## AlFe6Ge in P4/mmm
r2SCAN meta-GGA results
mean interband ε2 from 800 to 2500 nm: 22

## Ni2Fe4GeSi in P-4m2
r2SCAN meta-GGA results
mean interband ε2 from 800 to 2500 nm: 16

## Co3Ti2Si in P63/mmc
r2SCAN meta-GGA results
mean interband ε2 from 800 to 2500 nm: 51

## In2AuAg5 in Pbam
r2SCAN meta-GGA results
mean interband ε2 from 800 to 2500 nm: 25

## Pt4La3P4 in Immm
r2SCAN meta-GGA results
mean interband ε2 from 800 to 2500 nm: 23

## AgRh2Mg3 in P4/mmm
r2SCAN meta-GGA results
mean interband ε2 from 800 to 2500 nm: 38

## AgTa4Te8 in R-3m
r2SCAN+rVV10 results
mean interband ε2 from 800 to 2500 nm: 16

## CaAu4Zn in Cmcm
r2SCAN meta-GGA results
mean interband ε2 from 800 to 2500 nm: 46

## Ag3SeS in C2/m
r2SCAN meta-GGA results
mean interband ε2 from 800 to 2500 nm: 6.7

## Al6ZnRu5 in Immm
r2SCAN meta-GGA results
mean interband ε2 from 800 to 2500 nm: 29

## InNi2Sc4Si4 in C2/m
r2SCAN meta-GGA results
mean interband ε2 from 800 to 2500 nm: 30

## GaAuBaGe2 in I-4m2
r2SCAN meta-GGA results
mean interband ε2 from 800 to 2500 nm: 31

## LuMo6Se8 in R-3
r2SCAN meta-GGA results
mean interband ε2 from 800 to 2500 nm: 3.8

## CrWV in I4mm
r2SCAN meta-GGA results
mean interband ε2 from 800 to 2500 nm: 45

## NiThAs in I41md
r2SCAN meta-GGA results
mean interband ε2 from 800 to 2500 nm: 23

## Au2Sr3Ge4 in C2/m
r2SCAN meta-GGA results
mean interband ε2 from 800 to 2500 nm: 23

## Pd3La2Si5 in Ibam
r2SCAN meta-GGA results
mean interband ε2 from 800 to 2500 nm: 35

## CuPtSrSb2 in P4/nmm
r2SCAN meta-GGA results
mean interband ε2 from 800 to 2500 nm: 26

## Au2Sr2SbP in P-6m2
r2SCAN+rVV10 results
mean interband ε2 from 800 to 2500 nm: 5.5

## Ir2RhCo2Ca2B4 in Fmmm
r2SCAN meta-GGA results
mean interband ε2 from 800 to 2500 nm: 29

## Hf3ScN2 in P-3m1
r2SCAN meta-GGA results
mean interband ε2 from 800 to 2500 nm: 18

## Sn2Pd5Rh in Pbam
r2SCAN meta-GGA results
mean interband ε2 from 800 to 2500 nm: 43

## Rh4TiMg3 in R-3m
r2SCAN meta-GGA results
mean interband ε2 from 800 to 2500 nm: 28

## Sn2Nb in Fddd
r2SCAN meta-GGA results
mean interband ε2 from 800 to 2500 nm: 35